Within PBEsol ΔSCF on r2SCAN+rVV10 geometries, a surface Si atom (bonded to H and 2 Si, and to S of the adsorbate; 1.4 Å below the adsorbate-free surface's top heavy atom) beside adsorbed atomic S on silicon (100) surface (2×1) whose dimers each carry one hydrogen atom and one OH group, with all the groups on the same side of the row (coverage 0.85 × 10¹⁴ cm⁻²) (remark: its lab check passed, but had no case like this; a bond of the surface opens) is found to have a core-level Si 2p3/2 binding energy (from the vacuum level of the adsorbate-free surface, calibrated to one measured line) of 104.48 eV and a core-level Si 2p3/2 binding-energy shift (relative to the substrate's own line) of 0.77 eV.
A Si atom (in H8NSi3; bonded to 3 H and N; Si-N 1.77 Å) of reacted trisilylamine (split into H8NSi3 (on O and Zn) and H (on Ga)) on bare amorphous InGaZnO4 substrate (coverage 0.86 × 10¹⁴ cm⁻²) was studied in PBEsol ΔSCF on r2SCAN+rVV10 geometries (remark: its lab check passed, but had no case like this; one small patch, and a learned potential made the glass; other products may be lower), where its core-level Si 2p3/2 binding energy (from the vacuum level of the adsorbate-free surface, calibrated to one measured line) equals 107.44 eV.
A Si atom (bonded to 3 H and Cl, and to 2 Cu of the surface) of intact adsorbed SiH3Cl on clean Cu(111) surface (coverage 1.14 × 10¹⁴ cm⁻²) was studied in PBEsol ΔSCF on r2SCAN+rVV10 geometries (remark: its lab check passed, but had no case like this; at best metastable, as a reacted form is lower), where its core-level Si 2p3/2 binding energy (from the Fermi level, calibrated to one measured line) equals 100.77 eV.
A Si atom (bonded to O and 3 C) of intact adsorbed SiMe3(OMe) on bare CoSi2(111), ending in a Si-Co-Si trilayer (coverage 0.91 per nm²) was studied in RPBE ΔSCF on r2SCAN+rVV10 geometries (remark: its lab check passed, but had no case like this; the hole is probably overscreened in this small cell), where its core-level Si 2p3/2 binding energy (from the Fermi level, calibrated to one measured line) equals 101.55 eV and its core-level Si 2p3/2 binding-energy shift (relative to the substrate's own line) equals 2.06 eV.
A surface Si atom (bonded to 4 Ni and Si, and to O of the adsorbate; 0.1 Å above the adsorbate-free surface's top heavy atom) beside intact adsorbed COS on clean NiSi(010) (Pnma setting, b the shortest axis) (coverage 0.89 × 10¹⁴ cm⁻²) was studied in PBEsol ΔSCF on r2SCAN+rVV10 geometries (remark: its lab check passed, but had no case like this; the thin slab distorts; the surface is metastable, as it has a lower form), where its core-level Si 2p3/2 binding energy (from the Fermi level, calibrated to one measured line) equals 100.10 eV and its core-level Si 2p3/2 binding-energy shift (relative to the substrate's own line) equals 0.33 eV.
Within HSE06 ΔSCF on r2SCAN+rVV10 geometries, a Si atom (in a molecule with no bond to the surface; bonded to 2 N and 2 C) of intact adsorbed SiMe2(NMe2)2 on amorphous SiO2 surface at a coverage of 4.1 OH per nm² (coverage 0.69 × 10¹⁴ cm⁻²) (remark: its lab check passed, but had no case like this; one small patch, and a learned potential made the glass; the surface is metastable, as it has a lower form) is found to have a core-level Si 2p3/2 binding energy (from the vacuum level of the adsorbate-free surface, calibrated to one measured line) of 106.91 eV and a core-level Si 2p3/2 binding-energy shift (relative to the substrate's own line) of -2.00 eV.
A surface Si atom (bonded to 3 Ge, and to Cl of the adsorbate; 0.5 Å below the adsorbate-free surface's top heavy atom) beside reacted SiHCl3 (split into Cl2HSi (on Ge) and Cl (on Si)) on clean p(2×2)-reconstructed Si0.5Ge0.5(100) surface with asymmetric dimers (coverage 0.82 × 10¹⁴ cm⁻²) was studied in HSE06 ΔSCF on r2SCAN+rVV10 geometries (remark: its lab check passed, but had no case like this; one random arrangement of the alloy; other products may be lower), where its core-level Si 2p3/2 binding energy (from the vacuum level of the adsorbate-free surface, calibrated to one measured line) equals 105.08 eV and its core-level Si 2p3/2 binding-energy shift (relative to the substrate's own line) equals 0.85 eV.
Within HSE06 ΔSCF on r2SCAN+rVV10 geometries, a Si atom (in ClH2Si; bonded to 2 H and Cl, and to N of the surface) of the adsorbed product of the step N-H* + SiH2Cl2 → N-SiH2Cl* + HCl on (0001) face of beta-Si3N4 bearing 6.0 NH2 and 6.0 NH species per square nanometre (coverage 0.67 × 10¹⁴ cm⁻²) (remark: its lab check passed, but had no case like this; the product may have lower forms) is found to have a core-level Si 2p3/2 binding energy (from the vacuum level of the adsorbate-free surface, calibrated to one measured line) of 105.97 eV and a core-level Si 2p3/2 binding-energy shift (relative to the substrate's own line) of 1.29 eV.